First-principles data

Calculations on Au(AsF6)2 [P-1] with r²SCAN+rVV10 yield a 5d-projected electron count per Au site in the occupied bands of 9.2, a normalized first moment of the occupied Au 5d projected density of states about the VBM of -1.77 eV, a 4s-projected electron count per As site in the occupied bands of 0.6, a normalized first moment of the occupied As 4s projected density of states about the VBM of -9.98 eV, a 4p-projected electron count per As site in the occupied bands of 0.9 and a normalized first moment of the occupied As 4p projected density of states about the VBM of -6.12 eV. Calculations on As4HfSc3 [Cmmm] with r2SCAN meta-GGA yield an elastic tensor component C44 of 54.5 GPa, an elastic tensor component C55 of 98.3 GPa and an elastic tensor component C66 of 54.5 GPa. Calculations on Eu3Mn2CmO8 [Amm2] with HSE06 hybrid DFT yield a computed energy band gap of 0.00 eV. Calculations on C2O6PtYb [P-1] with r2SCAN meta-GGA yield an Yb 5d partial density of states at the Fermi level per eV per Yb atom of 0.028, an Yb 4f partial density of states at the Fermi level per eV per Yb atom of 3.31, a Pt 5d partial density of states at the Fermi level per eV per Pt atom of 0.78, a C 2p partial density of states at the Fermi level per eV per C atom of 0.069 and an O 2p partial density of states at the Fermi level per eV per O atom of 0.068. With r2SCAN meta-GGA, we obtain for Ag8InMg2 [Imm2] a ρ × λ (worst axis) of 12.5 ×10⁻¹⁶ Ω m². Calculations on C12H8Ag2N4 [C2/c] with r²SCAN+rVV10 yield a dNN(C–H) of 1.08 angstrom, a dNN(C–N) of 1.34 angstrom, a minimum C–C interatomic distance of 1.38 angstrom and a dNN(Ag–N) of 2.08 angstrom. Calculations on B6H2O13Sr3 [P-1] with r2SCAN meta-GGA yield a band gap pressure coefficient of 73.0 meV/GPa, a computed ∂Eg/∂(ln V) of -6.42 eV, a computed direct band gap deformation potential ∂Eg,dir/∂ln V of -6.42 eV and a bulk modulus B of 87.9 GPa. With r²SCAN+rVV10, we obtain for Sr3GaSb3 [P21/c] a band gap pressure coefficient of -41.0 meV/GPa, a computed ∂Eg/∂(ln V) of 1.61 eV, a computed direct band gap deformation potential ∂Eg,dir/∂ln V of 1.42 eV and a bulk modulus B of 39.3 GPa. When Sr3GaSb3 (P21/c) is measured, the bulk modulus is 39.4 GPa (speed of sound). Calculations on CaRuSb [P4/nmm] with r2SCAN meta-GGA yield an interband part of Im ε(ω) at a photon energy of 0.5 eV of 7.0, an interband part of Im ε(ω) at a photon energy of 0.75 eV of 4.3, an interband part of Im ε(ω) at a photon energy of 1 eV of 18, an interband part of Im ε(ω) at a photon energy of 1.25 eV of 21, an interband part of Im ε(ω) at a photon energy of 1.5 eV of 16 and an interband part of Im ε(ω) at a photon energy of 2 eV of 12. Calculations on BaYAgTeSe2 [Cmcm] with r²SCAN+rVV10 yield an energy separation ΔE to the next valence band of 0.08 eV. With HSE06 hybrid DFT, we obtain for CEu2I3LiN2 [Fd-3m] a computed minimum direct energy gap of 3.28 eV and a computed Eg (with SOC) of 2.98 eV. Calculations on CaLaAuIn [F-43m] with r2SCAN meta-GGA yield a mean Ca Bader volume of 14.8 Å³, a mean La Bader volume of 24.4 Å³, a mean Au Bader volume of 35.2 Å³ and a mean In Bader volume of 35.7 Å³. Calculations on CsO11UV3 [P21/c] with r²SCAN+rVV10 shifted to the HSE06 gap yield a refractive index in the long-wavelength limit of 2.17, a high-frequency dielectric constant ε∞ of 4.71, a real part of the complex refractive index at 589 nm of 2.28, a Δn(λ → ∞) of 0.007, a Δn at 589 nm of 0.064 and an Abbe number Vd of 13. Calculations on BaSrSn2Bi [Imm2] with r²SCAN+rVV10 yield an absorption cross section per particle volume (C_abs/V) for a small sphere immersed in water, 400 to 700 nm of 14 μm²/μm³ and an absorption cross section per particle volume (C_abs/V) for a small sphere immersed in water, 700 to 1350 nm of 6.4 μm²/μm³. With HSE06 hybrid DFT, we obtain for F3O2Rb2V [Pnma] a computed energy band gap of 4.81 eV. With r2SCAN meta-GGA, we obtain for Cu6MgZr2 [P6/mmm] a density of electronic states at εF of 0.55 per eV per atom.